formula  system  method  mean Ti–O_phosphoryl distance [angstrom]  average Ti=O bond length [angstrom]  average titanium–water bond length [angstrom]  n<sub>HB</sub> donated to outer-shell waters  n<sub>HB</sub> accepted from outer-shell waters
aqueous [TiO(H2P2O7)(H2O)3]  octahedral, singlet, ligand bound by 2 phosphoryl O, protonated at phosphoryl O ×2; ligand, in any protonation state: pyrophosphate  B3LYP-D4/C-PCM with 12 explicit outer waters  1.985  1.652  2.187  6  8